HISS gives a regular Si-Si bond site with oxygen added near the interface between SiO2 and a (001)-oriented Si substrate (model 2) (1.9 Å into the Si from interface 1) (remark: one site in one model; shallow levels aren't counted) a stable charge across the gap of Si of 0.00 e.